In4Al2N5Sb (P3m1)
functional: rev-vdW-DF2
density of states within about 0.4 eV of the Fermi energy: 0.158 states/eV per atom

PdPt3Si4 (Cc)
functional: rMS-RPBEl
density of states within about 0.4 eV of the Fermi energy: 0.248 states/eV per atom

C18H10F2N2O4 (P-1)
functional: r2SCAN meta-GGA
density of states within about 0.4 eV of the Fermi energy: 0.087 states/eV per atom

Pd20AgAu3 (I4/mmm), +2.4% uniaxial strain along [110]
functional: r2SCAN+SOC
density of states within about 0.4 eV of the Fermi energy: 1.377 states/eV per atom

TiNbSb (Pnma)
functional: r2SCAN meta-GGA
density of states within about 0.4 eV of the Fermi energy: 0.553 states/eV per atom
arithmetic mean of the Voigt and Reuss shear moduli: 60.11 GPa
VRH Young's modulus: 156.9 GPa
energy relative to the I4mm phase: -35.85 meV per atom
Poisson's ratio (Hill): 0.306
vL (polycrystal): 5.332 km s⁻¹

CuCo2Al3 (I4/mmm)
functional: WC
density of states within about 0.4 eV of the Fermi energy: 0.505 states/eV per atom

TaS3 (P21/m)
functional: r2SCAN+rVV10
remark: doubtful
density of states within about 0.4 eV of the Fermi energy: 0.225 states/eV per atom

Pd5AuSn3 (P6_3/mcm), external pressure of 7.5 GPa
functional: r2SCAN+SOC
density of states within about 0.4 eV of the Fermi energy: 0.297 states/eV per atom

Mn2NbVO8 (P2/m)
functional: rMS-RPBEl
density of states within about 0.4 eV of the Fermi energy: 0.343 states/eV per atom
spin polarisation in the vicinity of the Fermi level: 23.28 %
largest on-site spin moment: 2.995 μB

Fe3CoPtNi7 (Pmmm), +0.5% biaxial strain in the (001) plane
functional: HSE12s
density of states within about 0.4 eV of the Fermi energy: 0.232 states/eV per atom
spin polarisation in the vicinity of the Fermi level: -24.93 %
largest on-site spin moment: 3.544 μB

VAg5 (P2/m), at 1.5 GPa
functional: GGA-PBEsol
density of states within about 0.4 eV of the Fermi energy: 0.625 states/eV per atom
largest on-site spin moment: 2.496 μB

FeCu2 (Fmmm)
functional: GGA-PBEsol
remark: not the ground state
density of states within about 0.4 eV of the Fermi energy: 1.275 states/eV per atom
largest on-site spin moment: 2.050 μB
MAE (positive for easy axis): 0.085 meV per atom
volumetric magnetocrystalline anisotropy Kmc (positive for easy axis, negative for easy plane): 1.217 MJ/m³
local orbital moment on the most magnetic species: 0.076 μB